A Si atom (in C3H9Si; bonded to 3 C, and to O of the surface) of the adsorbed product of the step O-H* + SiMe3(NMe2) → O-SiMe3* + HNMe2 on hydroxylated α-Al2O3(1-102) (4.1 terminal OH/nm², 4.1 bridging OH/nm²) (surface coverage 0.82 nm⁻²) was studied in r2SCAN+rVV10 (remark: the product may have lower forms), where its bond length Si-C equals 1.87 Å, its bond length Si-O (to the surface) equals 1.63 Å and its height above the adsorbate-free surface's top heavy atom equals 1.5 Å. Within transition-state theory on ωB97M-V//PBE0-D3(BJ), the gas-phase reaction AlHMe2 + HF → AlHMeF + CH4 (remark: not checked against measurements; the reactants first form a complex; the barrier from the reactants' complex may be much higher) is found to have a log10 of the rate per molecule in s⁻¹ under 100 Pa of the co-reactant (200 °C) of 5.6, a log10 of the rate per molecule in s⁻¹ under 100 Pa of the co-reactant (300 °C) of 5.2 and a log10 of the rate per molecule in s⁻¹ under 100 Pa of the co-reactant (400 °C) of 4.9. Within ωB97M-V/SMD//B3LYP-D4 with 12 explicit outer waters and a learned potential's vibrations, the aqueous conversion of [WO(OH)3(H2O)2] (octahedral, doublet) to [WO(OH)3(H2O)] (trigonal bipyramidal, doublet) (water gained or lost referenced to the liquid) (remark: not checked against measurements; unsure by about 10 kJ/mol) is found to have a standard Gibbs energy change at 25 °C of 18.0 kJ/mol. Within RPBE on rev-vdW-DF2 geometries, one Al atom on free-standing monolayer 1H-TaS2 with O in place of one S of the upper face (remark: not checked against measurements) is found to have a barrier to pass through the sheet from where it lands (from above) of 2.68 eV and a barrier to pass through the sheet from where it lands (from below) of 2.60 eV.